We ran PBEsol on a palladium substitutional on tin (Pd$_\text{Sn}$) in CdP$_2$Sn chalcopyrite (1 in 8) and found that its energy of substitution is 1.22 eV.

When a cadmium substitutional on iron (Cd$_\text{Fe}$) in Fe$_3$Ge (Pm$\bar{3}$m) (1 in 24) is calculated with LDA (remark: doubtful: it includes the strain energy of another functional's geometry), the energy of substitution is 1.71 eV.

When a tin substitutional on indium (Sn$_\text{In}$) (4-fold site) in CaIn$_5$O$_8$ (F$\bar{4}$3m) (1 in 20) is calculated with r2SCAN+SOC (remark: doubtful), the energy of substitution is 0.59 eV.

We ran mBEEF on Ti substituting for Ga (site 1 of 2) in SrGa4O7 (C2/c) (1 in 8) (remark: doubtful: it includes the strain energy of another functional's geometry) and found that its energy of substitution is -1.97 eV.

We ran MACE-MPA-0 (machine-learned potential) on a lithium substitutional on palladium (Li$_\text{Pd}$) (site 2 of 3) in CuGa$_3$Pd$_4$Y$_2$ (C222) (1 in 12) and found that its energy of substitution is 0.86 eV.

When Sc substituting for Te (site 1 of 3) in alpha-As2Te3 (C2/m) (1 in 18) is calculated with PET-OMat-S (machine-learned potential) (remark: doubtful: it includes the strain energy of another functional's geometry), the energy of substitution is -0.43 eV.

We ran r²SCAN on a silicon substitutional on aluminum (Si$_\text{Al}$) (12-fold site) in G-phase Al$_{16}$Ni$_7$Ti$_6$ (1 in 16) and found that its energy of substitution is -0.36 eV.

We ran AM05 on Ce substituting for Y in ThSi2-type YSi2 (I41/amd) (1 in 10) (remark: doubtful: it includes the strain energy of another functional's geometry) and found that its energy of substitution is -0.33 eV.

When an arsenic substitutional on tungsten (As$_\text{W}$) in huanzalaite (MgO$_4$W) (1 in 8) is calculated with r2SCAN+D3(BJ)-ATM (remark: doubtful: it includes the strain energy of another functional's geometry), the energy of substitution is 6.48 eV.

When Ti substituting for Zr in ZrNb3C3 (R3m) (1 in 4) is calculated with r2SCAN+SOC, the energy of substitution is -0.13 eV.

We ran MACE-MPA-0 (machine-learned potential) on an oxygen substitutional on nitrogen (O$_\text{N}$) (next to 4 Sc and 2 Zr) in N$_4$Sc$_3$Zr (Cmmm) (1 in 16) and found that its energy of substitution is -2.33 eV.

When W substituting for Zr in ZrNbSi2As2 (P4mm) (1 in 4) is calculated with r²SCAN, the energy of substitution is 2.01 eV.

We ran PET-OMat-S (machine-learned potential) on a cadmium substitutional on platinum (Cd$_\text{Pt}$) in L12 InPt$_3$ (Pm$\bar{3}$m) (1 in 24) and found that its energy of substitution is -0.06 eV.

We ran HSE06 on a molybdenum substitutional on tantalum (Mo$_\text{Ta}$) (site 1 of 2) in C$_4$NbTa$_2$Ti (P4mm) (1 in 8) (remark: doubtful) and found that its energy of substitution is 1.68 eV.

When an aluminum substitutional on tin (Al$_\text{Sn}$) (site 2 of 3) in Ge$_4$Se$_2$Sn$_3$Te$_5$ (Cm) (1 in 9) is calculated with HSE06 (remark: doubtful: it includes the strain energy of another functional's geometry), the energy of substitution is 0.16 eV.

When a platinum substitutional on palladium (Pt$_\text{Pd}$) in CsCl-type InPd (1 in 16) is calculated with PET-OMat-S (machine-learned potential), the energy of substitution is 0.13 eV.

When a germanium substitutional on tin (Ge$_\text{Sn}$) in AgAu$_2$In$_2$Sn (P$\bar{4}$m2) (1 in 4) is calculated with PBEsol, the energy of substitution is 0.41 eV.

When a mercury substitutional on aluminum (Hg$_\text{Al}$) (2-fold site) in Al$_5$Fe (I4/mcm) (1 in 40) is calculated with PET-OMAD-S (machine-learned potential), the energy of substitution is 0.87 eV.

We ran HSE06 on In substituting for Zn (9-fold site) in Pt2Zn3Sn2 (P63/mmc) (1 in 18) (remark: doubtful: it includes the strain energy of another functional's geometry) and found that its energy of substitution is 0.43 eV.

When Mn substituting for Fe in FePt3 (P4/mmm) (1 in 8) is calculated with r2SCAN+rVV10, the energy of substitution is -0.92 eV.

We ran r2SCAN+SOC on Sn substituting for Al (7-fold site) in SrCu2Al3 (Cmcm) (1 in 12) (remark: doubtful: it includes the strain energy of another functional's geometry) and found that its energy of substitution is 0.29 eV.

When a cadmium substitutional on gallium (Cd$_\text{Ga}$) (site 6 of 8) in AsGa$_4$P$_3$ (R3m) (1 in 24) is calculated with LDA (remark: doubtful: it includes the strain energy of another functional's geometry), the energy of substitution is 1.51 eV.

We ran MS-PBEl on a scandium substitutional on tantalum (Sc$_\text{Ta}$) in MoNb$_2$S$_8$Ta (P$\bar{6}$m2) (1 in 4) (remark: doubtful: it includes the strain energy of another functional's geometry) and found that its energy of substitution is -0.42 eV.

We ran r2SCAN+SOC on a bismuth substitutional on germanium (Bi$_\text{Ge}$) in GeTi$_3$ (I4/mmm) (1 in 9) (remark: doubtful: it includes the strain energy of another functional's geometry) and found that its energy of substitution is 1.56 eV.

When Sc substituting for Zr (site 2 of 2) in ZrMoN2 (R-3) (1 in 12) is calculated with r2SCAN+SOC, the energy of substitution is -0.26 eV.

When a lanthanum substitutional on lutetium (La$_\text{Lu}$) (7-fold site) in Lu$_3$O$_7$Ta (C222$_1$) (1 in 12) is calculated with SG4 (remark: doubtful: it includes the strain energy of another functional's geometry), the energy of substitution is 0.22 eV.

When an arsenic substitutional on sulfur (As$_\text{S}$) (site 6 of 7) in Mo$_3$S$_7$SeTi (Pm) (1 in 28) is calculated with LDA (remark: doubtful: it includes the strain energy of another functional's geometry), the energy of substitution is 2.22 eV.

When Mg substituting for Al (next to 3 As and 1 P) in In3Al3PAs5 (Pm) (1 in 6) is calculated with r²SCAN, the energy of substitution is 0.56 eV.

When a molybdenum substitutional on niobium (Mo$_\text{Nb}$) in Nb$_2$PdS$_6$ (C2/m) (1 in 6) is calculated with r2SCAN+D3(BJ), the energy of substitution is 1.74 eV.

We ran PBEsol on a rhodium substitutional on ruthenium (Rh$_\text{Ru}$) in FeSi-type RuSi (P2$_1$3) (1 in 16) and found that its energy of substitution is -0.11 eV.

We ran PBEsol on a zinc substitutional on cobalt (Zn$_\text{Co}$) (site 1 of 2) in Co$_2$SiY$_5$ (Fmmm) (1 in 8) and found that its energy of substitution is -0.30 eV.

When a silver substitutional on magnesium (Ag$_\text{Mg}$) in C$_3$Mg$_2$ (C2/m) (1 in 24) is calculated with SCAN+rVV10 (remark: doubtful: it includes the strain energy of another functional's geometry), the energy of substitution is 2.99 eV.